DFT results

formula & system & theory & remark & result \\
\hline
a-GaZnO (Ga:Zn = 1:5) & Zn atom (bonded to 3 O; to 4 O without the defect; 3.59 Å from the defect) at interstitial H (charge -1; as H on metal; nearest metals Zn at 1.6 Å, Zn at 1.7 Å, Zn at 3.1 Å, Zn at 3.5 Å and Ga at 3.5 Å) & LAK on r2SCAN geometries & such values missed their lab check; a learned potential made the glass; usually not the lowest form at this charge; includes a lasting rearrangement of the glass & ⁶⁷Zn NMR quadrupolar coupling parameter C_Q 53.7 MHz \\
a-InZnO (In:Zn = 1:2) & Zn atom (bonded to 4 O; 3.85 Å from the defect) at an O vacancy (charge 0; the missing O was bonded to 1 In and 3 Zn; nearest metals Zn at 1.6 Å, In at 1.6 Å, Zn at 2.2 Å, Zn at 2.8 Å and In at 3.3 Å) & HSE06 on r2SCAN geometries & such values missed their lab check; a learned potential made the glass; it may ionize in a larger cell & ⁶⁷Zn NMR quadrupolar coupling parameter C_Q -21.4 MHz \\
amorphous InGaZnO$_4$ with a low mass density of 5.53 g cm⁻³ & Zn atom (bonded to 4 O; 2.56 Å from the defect) at an O vacancy with one H 2.2 Å away (charge -1; as H on metal; the missing O was bonded to 2 In and 1 Ga; the metals nearest to the vacant site are In at 1.4 Å, In at 1.9 Å, Ga at 2.9 Å, Zn at 3.0 Å and Ga at 3.1 Å) & HSE06 on r2SCAN geometries & such values missed their lab check; a learned potential made the glass; it may ionize in a larger cell; metals trap two of the electrons, and in HSE06 such forms are almost never as stable as charge +1 & ⁶⁷Zn NMR quadrupolar coupling parameter C_Q 26.7 MHz \\
amorphous In-Ga-Zn-O (In:Ga:Zn = 1:3:6) & Zn atom (bonded to 4 O; 3.68 Å from the defect) at interstitial H (charge -1; as H on metal; nearest metals Zn at 1.7 Å, Ga at 1.7 Å, Zn at 2.5 Å, Zn at 2.9 Å and Zn at 3.1 Å) & HSE06 on r2SCAN geometries & such values missed their lab check; a learned potential made the glass; usually not the lowest form at this charge & ⁶⁷Zn NMR quadrupolar coupling parameter C_Q 30.2 MHz \\
a-InZnO (In:Zn = 1:1) & Zn atom (with a share of the trapped electrons; neighbours O at 1.95, 1.98 and 2.05 Å; nearest metal In at 2.64 Å; 1.61 Å from the defect) at an O vacancy (charge 0; the missing O was bonded to 3 In and 1 Zn; nearest metals Zn at 1.6 Å, In at 2.0 Å, In at 2.0 Å, In at 2.9 Å and In at 3.1 Å) & LAK on r2SCAN geometries & such values missed their lab check; a learned potential made the glass & ⁶⁷Zn NMR quadrupolar coupling parameter C_Q 11.8 MHz; asymmetry parameter of the nuclear quadrupole interaction 0.51 \\
amorphous In-Ga-Zn-O (In:Ga:Zn = 5:1:6) & Zn atom (bonded to 4 O; 3.74 Å from the defect) at interstitial H (charge -1; as H on metal; nearest metals Zn at 1.7 Å, In at 1.9 Å, Zn at 2.2 Å, Zn at 3.3 Å and In at 3.5 Å) & r2SCAN & such values missed their lab check; a learned potential made the glass; usually not the lowest form at this charge & ⁶⁷Zn NMR quadrupolar coupling parameter C_Q -23.0 MHz; asymmetry parameter of the nuclear quadrupole interaction 0.11 \\
a-GaZnO (Ga:Zn = 1:1) & Zn atom (bonded to 5 O; to 4 O without the defect; 3.48 Å from the defect) at an O vacancy (charge 0; the missing O was bonded to 2 Ga and 1 Zn; nearest metals Zn at 1.5 Å, Ga at 1.6 Å, Ga at 2.5 Å, Zn at 3.0 Å and Ga at 3.3 Å) & r2SCAN & such values missed their lab check; a learned potential made the glass & ⁶⁷Zn NMR quadrupolar coupling parameter C_Q -26.5 MHz; asymmetry parameter of the nuclear quadrupole interaction 0.40 \\
a-InZnO (In:Zn = 1:5) & Zn atom (with a share of the trapped electrons; neighbours O at 1.90, 2.10 and 2.14 Å; nearest metal Zn at 2.44 Å; 2.01 Å from the defect) at an O vacancy (charge 0; the missing O was bonded to 1 In and 3 Zn; nearest metals Zn at 1.5 Å, Zn at 2.0 Å, Zn at 2.4 Å, In at 2.5 Å and Zn at 3.1 Å) & r2SCAN & such values missed their lab check; a learned potential made the glass & ⁶⁷Zn NMR quadrupolar coupling parameter C_Q -22.0 MHz; asymmetry parameter of the nuclear quadrupole interaction 0.51 \\
amorphous Ga-Zn oxide (Ga:Zn = 2:1) & Zn atom (bonded to 4 O; to 5 O without the defect; 2.36 Å from the defect) at an O vacancy holding one H (charge +1; as H on metal; the missing O was bonded to 2 Ga and 2 Zn; nearest metals Ga at 2.2 Å, Zn at 2.4 Å, Ga at 2.4 Å, Zn at 2.6 Å and Ga at 3.5 Å) & HSE06 on r2SCAN geometries & such values missed their lab check; a learned potential made the glass & ⁶⁷Zn NMR quadrupolar coupling parameter C_Q -24.5 MHz \\
amorphous In-Ga-Zn-O (In:Ga:Zn = 1:1:2) & Zn atom (with a share of the trapped electrons; neighbours O at 2.07, 2.12 and 2.15 Å; nearest metal Ga at 2.34 Å; 3.4 Å from the defect) at interstitial H (charge -1; as a hydroxyl; nearest metals Ga at 2.3 Å, Zn at 2.5 Å, Ga at 2.5 Å, Ga at 2.8 Å and Zn at 3.0 Å) & r2SCAN & such values missed their lab check; a learned potential made the glass; metals trap two of the electrons, and in HSE06 such forms are almost never as stable as charge +1; includes a lasting rearrangement of the glass; the sign means little, as η is near 1 & ⁶⁷Zn NMR quadrupolar coupling parameter C_Q 28.2 MHz; asymmetry parameter of the nuclear quadrupole interaction 0.86 \\
a-GaZnO (Ga:Zn = 1:2) & Zn atom (bonded to 4 O; 3.36 Å from the defect) at an O vacancy holding two H (charge 0; as two H on metals; the missing O was bonded to 1 Ga and 3 Zn; nearest metals Ga at 1.7 Å, Zn at 2.2 Å, Zn at 2.4 Å, Zn at 2.5 Å and Zn at 3.3 Å) & HSE06 on r2SCAN geometries & such values missed their lab check; a learned potential made the glass; includes a lasting rearrangement of the glass & ⁶⁷Zn NMR quadrupolar coupling parameter C_Q 25.6 MHz \\
amorphous In-Zn oxide (In:Zn = 5:1) & Zn atom (bonded to 4 O; 3.39 Å from the defect) at an O vacancy holding one H (charge +1; as H on metal; the missing O was bonded to 3 In; nearest metals In at 1.9 Å, In at 2.0 Å, In at 2.1 Å, Zn at 3.5 Å and In at 3.5 Å) & r2SCAN & such values missed their lab check; a learned potential made the glass & ⁶⁷Zn NMR quadrupolar coupling parameter C_Q -24.1 MHz; asymmetry parameter of the nuclear quadrupole interaction 0.61 \\
amorphous In-Ga-Zn-O (In:Ga:Zn = 2:1:3) & Zn atom (bonded to 4 O and 1 H; to 4 O without the defect; 1.92 Å from the defect) at interstitial H (charge -1; as H on metal; nearest metals Zn at 1.5 Å, Zn at 1.8 Å, Zn at 1.9 Å, Zn at 2.9 Å and Zn at 3.4 Å) & HSE06 on r2SCAN geometries & such values missed their lab check; a learned potential made the glass; usually not the lowest form at this charge; includes a lasting rearrangement of the glass & ⁶⁷Zn NMR quadrupolar coupling parameter C_Q 17.1 MHz \\
amorphous Ga-Zn oxide (Ga:Zn = 5:1) & Zn atom (bonded to 4 O at 1.94 to 2.00 Å), defect-free, quenched sample 7 & LAK on r2SCAN geometries & such values missed their lab check; a learned potential made the glass & ⁶⁷Zn NMR quadrupolar coupling parameter C_Q 15.9 MHz \\
amorphous In-Ga-Zn-O (In:Ga:Zn = 2:1:2) & Zn atom (bonded to 4 O at 1.94 to 2.01 Å), non-defective cell, melt-quench realization 6 & LAK on r2SCAN geometries & such values missed their lab check; a learned potential made the glass & ⁶⁷Zn NMR quadrupolar coupling parameter C_Q 11.5 MHz \\
amorphous In-Ga-Zn oxide (In:Ga:Zn = 1:4:1) & Zn atom (bonded to 5 O at 1.96 to 2.49 Å), defect-free, quenched sample 3 & LAK on r2SCAN geometries & such values missed their lab check; a learned potential made the glass & ⁶⁷Zn NMR quadrupolar coupling parameter C_Q 18.3 MHz \\
amorphous In-Ga-Zn oxide (In:Ga:Zn = 3:1:1) & Zn atom (neighbours O at 1.89, 1.95, 2.02 and 2.06 Å; nearest metal In at 3.03 Å; 2.35 Å from the defect) at interstitial H (charge +1; as a hydroxyl; nearest metals Zn at 2.4 Å, Zn at 2.4 Å, In at 2.7 Å, In at 2.9 Å and Ga at 3.0 Å) & HSE06 on r2SCAN geometries & such values missed their lab check; a learned potential made the glass & ⁶⁷Zn NMR quadrupolar coupling parameter C_Q 31.5 MHz; asymmetry parameter of the nuclear quadrupole interaction 0.10 \\
amorphous In-Ga-Zn-O (In:Ga:Zn = 2:3:1) & Zn atom (bonded to 4 O at 1.88 to 2.11 Å), non-defective cell, melt-quench realization 7 & r2SCAN with semicore states & such values missed their lab check; a learned potential made the glass & ⁶⁷Zn NMR quadrupolar coupling parameter C_Q 25.2 MHz \\
amorphous In-Zn oxide (In:Zn = 1:3) & Zn atom (bonded to 4 O at 1.92 to 2.03 Å), defect-free, quenched sample 7 & LAK on r2SCAN geometries & such values missed their lab check; a learned potential made the glass & ⁶⁷Zn NMR quadrupolar coupling parameter C_Q 25.1 MHz \\
amorphous In-Zn oxide (In:Zn = 2:1) & Zn atom (bonded to 4 O; 3.81 Å from the defect) at interstitial H (charge -1; as H on metal; nearest metals In at 1.8 Å, In at 1.9 Å, In at 3.0 Å, In at 3.4 Å and Zn at 3.7 Å) & LAK on r2SCAN geometries & such values missed their lab check; a learned potential made the glass; usually not the lowest form at this charge; includes a lasting rearrangement of the glass & ⁶⁷Zn NMR quadrupolar coupling parameter C_Q 14.1 MHz \\
amorphous In-Ga-Zn-O (In:Ga:Zn = 1:1:4) & Zn atom (neighbours O at 1.96, 1.98 and 1.99 Å; H at 1.64 Å; nearest metal Zn at 2.97 Å; 1.64 Å from the defect) at interstitial H (charge -1; as H on metal; nearest metals Zn at 1.6 Å, Zn at 1.7 Å, Ga at 3.0 Å, Ga at 3.1 Å and Zn at 3.6 Å) & r2SCAN & such values missed their lab check; a learned potential made the glass; usually not the lowest form at this charge & ⁶⁷Zn NMR quadrupolar coupling parameter C_Q -5.6 MHz; asymmetry parameter of the nuclear quadrupole interaction 0.69 \\